Calculated properties

With DFT-LDA, we obtain for a (10-10)-oriented surface of Cd2HgO3 (R-3m, rhombohedral) (thickness t = 4.9 Å) a near-Fermi-level density of states (DOS, window half-width ≈ 0.2 eV) of 0.325 states/eV per atom. With HISS, we obtain for a (10-11) film of Ta5Nb2Ni6 (about 8 Å thick (on the ordered crystal's own axes), with Mo for the outermost Nb) a near-Fermi-level density of states (DOS, window half-width ≈ 0.2 eV) of 0.655 states/eV per atom. With HSE06 hybrid DFT, we obtain for a (0 1 0)-oriented surface of MoNiB2 (P2_1/m, monoclinic) (thickness t = 6.0 Å) a near-Fermi-level density of states (DOS, window half-width ≈ 0.2 eV) of 0.310 states/eV per atom. Calculations on a 2D form of TiMoSe4 (Cm, monoclinic) (layer count 1) with rVV10 yield a near-Fermi-level density of states (DOS, window half-width ≈ 0.2 eV) of 0.627 states/eV per atom. With r2SCAN meta-GGA, we obtain for a (1 1 0)-oriented surface of Sc2RuIn (P4/mmm, tetragonal) (thickness t = 9.2 Å) a near-Fermi-level density of states (DOS, window half-width ≈ 0.2 eV) of 0.720 states/eV per atom. Calculations on a (100) film of CaAgCuSi2 (about 8 Å thick, with Pd for the outermost Ag) with HISS yield a near-Fermi-level density of states (DOS, window half-width ≈ 0.2 eV) of 0.407 states/eV per atom. Calculations on a (10-10)-oriented surface of Y2ZrZn3 (P-3m1, trigonal) (thickness t = 16.8 Å) with AM05 yield a near-Fermi-level density of states (DOS, window half-width ≈ 0.2 eV) of 1.040 states/eV per atom. Calculations on Pt3Pd (P6_3/mmc, hexagonal) with HSE06 hybrid DFT yield a near-Fermi-level density of states (DOS, window half-width ≈ 0.2 eV) of 1.195 states/eV per atom.